First-principles data

| Compound | Space group | Case | Method | Remark | E_f [eV] |
|---|---|---|---|---|---|
| CLaSi2V2 | P4/mmm, No. 123 | neutral silicon self-interstitial, 24-atom supercell, elemental reference states | MACE-MPA-0 (machine-learned potential) | - | 3.53 |
| ClO4Y3 | Cmcm, No. 63 | neutral chlorine vacancy, 32-atom supercell, elemental reference states | vdW-DF-C09 | doubtful: it includes the strain energy of another functional's geometry | 5.43 |
| BrH2I3Y2 | P3m1, No. 156 | neutral lithium at an interstitial site, 32-atom supercell, elemental reference states | HSE06+D3(BJ) | doubtful: it includes the strain energy of another functional's geometry | 0.55 |
| CIn2Ir2Ni4 | P4/mmm, No. 123 | neutral antisite indium on the iridium sublattice, 36-atom supercell, elemental reference states | PET-OMAD-S (machine-learned potential) | - | 1.09 |
| ICl | Cm | neutral I-on-Cl antisite (1-fold site), 32-atom cell, I-rich | HSE06+D3(BJ) | doubtful: it includes the strain energy of another functional's geometry | -0.78 |
| Ca2Pd3PtSi4 | P-4m2, No. 115 | neutral antisite calcium on the palladium sublattice (4-fold site), 40-atom supercell, elemental reference states | r2SCAN | - | 1.85 |
| O5Ti2V | C2/c, No. 15 | neutral oxygen vacancy (next to 3 Ti and 1 V), 32-atom supercell, elemental reference states | HSE06 | doubtful: it includes the strain energy of another functional's geometry | 5.53 |
| LaNbO4 | P21, No. 4 | neutral lanthanum vacancy, 24-atom supercell, elemental reference states | PBEsol | - | 13.75 |
| Al4CaMg8 | C2/m, No. 12 | neutral magnesium vacancy (12-fold site), 26-atom supercell, elemental reference states | r2SCAN | - | 0.90 |
| Bi2FInO4 | C2/m, No. 12 | neutral oxygen self-interstitial, 24-atom supercell, elemental reference states | r2SCAN+D4 | - | 1.93 |
| BiGa2P | I-42d, No. 122 | neutral antisite phosphorus on the bismuth sublattice, 32-atom supercell, elemental reference states | PBEsol | - | -0.46 |
| AgCu2 | I4/mmm, No. 139 | neutral antisite silver on the copper sublattice, 27-atom cell, Cu-rich growth conditions | LDA | doubtful: it includes the strain energy of another functional's geometry | -0.55 |
| MgO10V4 | P-1, No. 2 | neutral vanadium vacancy (6-fold site), 30-atom supercell, elemental reference states | HSE06 | - | 10.08 |
| H4PtSr2 | I4/mmm, No. 139 | neutral hydrogen vacancy (12-fold site), 35-atom supercell, elemental reference states | PBEsol | - | 0.28 |
| MgTe7Zn6 | R3m, No. 160 | neutral tellurium self-interstitial, 42-atom supercell, elemental reference states | PET-MAD-S 1.6+D3(BJ) (machine-learned potential) | - | 1.88 |
| Ti3Mo3Ge2Si | P31m | neutral Ti-on-Ge antisite, 27-atom cell, from the pure elements | SevenNet-0 (machine-learned potential) | - | 1.33 |